First-principles data

Sc5Co4Fe in P4/mmm by r²SCAN+rVV10 -> energy of formation -0.24 eV/atom
RuP (ruthenium monophosphide) in Cmcm by mBEEF -> density of states within about 0.2 eV of the Fermi level 0.481 states/eV per atom, mean Fermi velocity 5.619 10⁵ m/s
MoPAs in C2/m by PBEsol -> bulk modulus 178 GPa
NbHf₃N₄ in I4/mmm by HSE12s -> volume 11.3 Å³/atom
ordered Ba₀.₂₅Sr₁.₇₅Au in P3m1 by rVV10 (remark: doubtful: it includes the strain energy of another functional's geometry) -> energy of mixing from Ba2Au and Sr2Au in the P-3m1 structure 0.754 meV/atom
Ga₄Ti₂Sc in I4/mmm by PBEsol -> resistivity from phonons at 300 K (in the basal plane) 41.98 μΩ cm, resistivity from phonons at 300 K (along c) 21.31 μΩ cm, electron-phonon coupling constant λ 0.350, electrons' mean free path at 300 K 4.886 nm
TaAlPb₂O₆ in Fm3̄m, at 4.5 GPa by HSE06 -> calculated band gap 3.76 eV
3R-tungsten disulfide in R3m, -2.4% uniaxial strain along [1-100], other dimensions held by DD-RSH-CAM -> calculated band gap 1.76 eV; vs measured: unstrained WS2 (3R, R3m): optical gap = 2.07 eV
AlTa₄Ge in I422 by PBEsol -> elastic constant C33 344.1 GPa, elastic constant C44 139.2 GPa, Poisson's ratio (Hill average) 0.267, longitudinal speed of sound in a polycrystal 5.076 km/s, transverse speed of sound in a polycrystal 2.863 km/s, elastic Debye temperature 371.7 K
Sc2SnSi3O11 in P1 by HSE06+D3(BJ) (remark: without LO-TO splitting) -> top optical phonon 1097 cm-1
GaIn₃PSb₃ in R3m, at 2 GPa by r²SCAN+D4 -> density of states within about 0.2 eV of the Fermi level 0.028 states/eV per atom
YPtSn in P63mc by r2SCAN (remark: without LO-TO splitting) -> top optical phonon 182 cm-1
AlYSc₂N₄ in P4mm by HISS -> mean electron mass 0.31 m_e
Cd2SSe in P-4m2, +4.5% biaxial strain in the (110) plane, other dimensions held by HSE06 -> calculated smallest direct gap 1.444 eV
AuK₂P in Cmcm by LDA -> bulk modulus 30 GPa
Al₂Zn₂Sr in I4/mmm, on the lattice of LaZn2Al2 by PBEsol -> resistivity from phonons at 300 K (in the basal plane) 8.372 μΩ cm, resistivity from phonons at 300 K (along c) 9.843 μΩ cm, electron-phonon coupling constant λ 0.289, electrons' mean free path at 300 K 14.58 nm